Computed values

Calculations on monoclinic MgMnV<sub>4</sub>O<sub>12</sub> (C2) with r2SCAN+U shifted to the HSE06 gap yield a direct absorption onset at α = 1 μm⁻¹ of 3.04 eV, a computed absorption threshold measured from the band-gap energy of 0.11 eV, a direct absorption onset at α = 10 μm⁻¹ of 3.16 eV, a 589 nm absorption coefficient due to k-conserving transitions of 0.00 per μm and an ideal solar cell efficiency η (thickness L = 0.5 μm, direct absorption) of 4.1 %.

With r2SCAN+rVV10 shifted to the HSE06 gap, we obtain for triclinic Li<sub>2</sub>SrPaBr<sub>8</sub> (P-1) a direct absorption onset at α = 1 μm⁻¹ of 4.64 eV, a computed absorption threshold measured from the band-gap energy of 1.38 eV, a direct absorption onset at α = 10 μm⁻¹ of 5.92 eV, a 589 nm absorption coefficient due to k-conserving transitions of 0.00 per μm and an ideal solar cell efficiency η (thickness L = 0.5 μm, direct absorption) of 0.2 %.

Calculations on lammerite (copper(II) arsenate) with r2SCAN shifted to the HSE06 gap yield a direct absorption onset at α = 1 μm⁻¹ of 3.92 eV, a computed absorption threshold measured from the band-gap energy of 0.13 eV, a direct absorption onset at α = 10 μm⁻¹ of 3.97 eV, a 589 nm absorption coefficient due to k-conserving transitions of 0.00 per μm and an ideal solar cell efficiency η (thickness L = 0.5 μm, direct absorption) of 0.1 %.

With r2SCAN+U shifted to the HSE06 gap, we obtain for orthorhombic BaCrF<sub>5</sub> (P2<sub>1</sub>2<sub>1</sub>2<sub>1</sub>) a direct absorption onset at α = 1 μm⁻¹ of 6.80 eV, a computed absorption threshold measured from the band-gap energy of 0.96 eV, a direct absorption onset at α = 10 μm⁻¹ of 8.29 eV, a 589 nm absorption coefficient due to k-conserving transitions of 0.00 per μm and an ideal solar cell efficiency η (thickness L = 0.5 μm, direct absorption) of 0.0 %.